Calculated properties

r2SCAN+U run on Cu2Mn3VP6O24 (space group P1) finished: energy above the hull (EAH) = 61 meV/atom, crystallographic density Dx = 3.56 g/cm³
DFT (r2SCAN) run on ZrFeIrIn (space group F-43m) finished: absolute local spin moment on Fe including SOC = 2.75 μB